DFT results

crystal, space group, system, theory, computed E_g [eV]
Hf2ZrO6, Immm, -, HSE06@PBE, 5.49
trigonal ZrSnTe4, P-3m1, -, HSE06, 0.00
monoclinic Sc4AlGaN6, C2, lattice parameters set to Sc4AlInN6 values, HSE03, 1.74
cubic SnZn3Hf4O12, Im-3, +0.8% axial strain in the [110] direction, PBEsol, 3.49